Computed values

formula, space group, system, functional, result
SnGe2ZnO4, Pm, -, rVV10, volume per atom 17 Å3/atom
Ti4MoCo3(110) surface, P4/mmm, d_slab = 10.7 Å, hybrid DFT (HSE06), workfunction 4.3 eV
sillimanite (Al2SiO5), -, "Fe substituting for Si, 1 out of 4", N12, net μ_spin per cell 3.999 μ_B; largest atomic spin magnetic moment 2.861 μ_B
cubic niobium-tin, -, "Co substituting for Nb, 1 out of 24", hybrid DFT (HSE06), ΔE_sub 1.0 eV
LaTaGe, P4/nmm, -, r²SCAN+SOC, electronic DOS in a window of about ±0.4 eV centered on the Fermi energy 0.695 states/eV per atom
fcc iron, Fm-3m, "substitutional Co dopant, 3.7% Co-doped", DFT (r2SCAN), average bond length at the dopant site (12 nearest neighbors) 2.573 Å
GaB3N3P(11-20) surface, P3m1, d_slab = 7.2 Å, r²SCAN+rVV10, electron affinity 3.9 eV
CsH (cesium hydride), P-6m2, "neutral H vacancy, supercell of 36 atoms, under cesium-rich conditions", PET-OMat-S+D3(BJ) (machine-learned potential), E_form 0.3 eV